Simulation summary

## orthorhombic Ca2Ir2S5O in Amm2
SevenNet-l3i5 (machine-learned potential) results
formation energy: -0.9 eV per atom

## tetragonal Pt-Ir-Au compound PtIr2Au3 in P4mm
PET-MAD-S 1.6 (machine-learned potential) results
formation energy: 0.1 eV per atom

## pyrite-type SiP2
DFT (PBEsol) results
formation energy: -0.2 eV per atom

## orthorhombic NaAlAsI in Fmmm
PET-OMAD-S (machine-learned potential) results
formation energy: -0.5 eV per atom

## rhombohedral lead cadmium telluride PbCdTe2 in R-3m
DFT-LDA results
remark: doubtful: it includes the strain energy of another functional's geometry
formation energy: -0.3 eV per atom

## trigonal tantalum niobium carbide TaNbC in P3m1
DFT (PBE) results
formation energy: -0.6 eV per atom

## monoclinic titanium chloride TiCl4 in P2/c
PBE+D2 results
remark: doubtful: it includes the strain energy of another functional's geometry
formation energy: -1.7 eV per atom

## hexagonal Rb-Sr-Au compound RbSrAu10 in P6/mmm
DFT-LDA results
formation energy: -0.3 eV per atom

## Heusler TiNi2Al
DFT (PBE) results
formation energy: -0.6 eV per atom

## tetragonal sodium palladium hydride Na2PdH4 in I4/mmm
DFT (r2SCAN) results
formation energy: -0.3 eV per atom

## NbVN2 in Pmm2
DFT-LDA results
remark: doubtful: it includes the strain energy of another functional's geometry
formation energy: -1.5 eV per atom

## monoclinic Bi3SbTe6 in Cm, isolated sheet, layer count 1
PBE+D3(BJ) results
formation energy: -0.1 eV per atom